{"compound": "bare Mo(110) versus amorphous Si3N4 with surface densities of 4.3 nm⁻² NH2 and 4.3 nm⁻² NH", "system": "initial uptake of MoO2Br2 after the inhibitor bis(dimethylamino)dimethylsilane (100 Pa; a layer with a one-molecule gap in each cell wherever it stays), precursor at 10 Pa", "method": "transition-state theory on optB88-vdW//r2SCAN+rVV10 (no better than guessing on published processes)", "remark": "r2SCAN+rVV10 missed its lab check on sticking probabilities; first steps on ideal surfaces, not a film's selectivity; one patch of a glass that a learned potential made; the slab has a lower form; this approach missed its lab check on selectivity; uptake on Mo(110) is rough", "log10 of the Mo(110)/Si3N4 uptake rate ratio at 250 °C": 0.0, "log10 of the Mo(110)/Si3N4 uptake rate ratio at 400 °C": 0.0, "log10 of the Mo(110)/Si3N4 uptake rate ratio at 550 °C": 0.1}